Calculated properties

hydroxylated α-cristobalite SiO2(101) (single silanols, 4.9 OH/nm²), O atom (in C2H7OSi; bonded to H and Si; accepting an H bond from O, donating an H bond to O) of the adsorbed product of the step O-SiMe2(NMe2)* + H2O → O-SiMe2(OH)* + HNMe2 (earlier: SiMe2(NMe2)2 binds at O-H and loses NMe2 as HNMe2), θ = 0.61 nm⁻² by r2SCAN+rVV10 (remark: the product may have lower forms) → bond length O-H 0.97 Å, bond length O-Si 1.66 Å, hydrogen-bond length from H to its acceptor (accepted from O) 1.78 Å, hydrogen-bond length from H to its acceptor (donated to O) 2.00 Å, height above the adsorbate-free surface's top heavy atom 1.1 Å